{"formula": "single MoSe2 sheet", "case": "recoil ejection of Se from the surface, momentum imparted along the outward normal to the topmost atom, Se, held to the surface by 3 Se-Mo bonds, 1.51 nm² surface cell at 0 K", "xc": "RPBE on r2SCAN geometries", "remark": "not checked against measurements", "ΔE for removal of neutral Se to infinity (all atoms frozen) [eV]": 4.89}
{"formula": "Si(100)-(2×1), with one OH and one H on each dimer, and every OH on the same side of the row", "case": "recoil ejection of Si(OH) from the surface, whole Si(OH) group kicked along the outward surface normal, 3 Si–Si bonds to the surface, group's Si atom 2.04 Å below the topmost atom, 1.18 nm² cell, 0 K", "xc": "RPBE on r2SCAN geometries", "remark": "the same calculation in r2SCAN missed its lab check on differences between elements' cohesive energies", "neutral Si(OH) removal energy at frozen geometry [eV]": 5.57}
{"formula": "(2×1)-reconstructed Si0.5Ge0.5(100) surface with one H bonded to each dimer atom and 0.8 HF per nm² added afterward", "case": "recoil ejection of F from the surface, F atom 0.76 Å below the topmost atom, with 1 F-Si bond to the surface, recoil along the outward surface normal, 1.22 nm² cell, 0 K", "xc": "PBEsol on r2SCAN geometries", "remark": "not checked against measurements", "ΔE for removal of neutral F to infinity (all atoms frozen) [eV]": 6.32}
{"formula": "fluorinated monoclinic HfO2(001), with 7.6 bridging F per nm²", "case": "recoil ejection of F from the surface, kick 25° from the outward normal at a random open azimuth to the F atom, which has 2 F-Hf bonds to the surface and is outermost, 1.06 nm² cell at 0 K", "xc": "r2SCAN+rVV10 on r2SCAN geometries", "remark": "not checked against measurements", "ΔE for removal of neutral F to infinity (all atoms frozen) [eV]": 7.41}